Computed values

According to HSE06 hybrid DFT, the (010) surface of AgAlS2 in Pna21 (7.9 Å film) has a VBM depth below vacuum of 6.79 eV.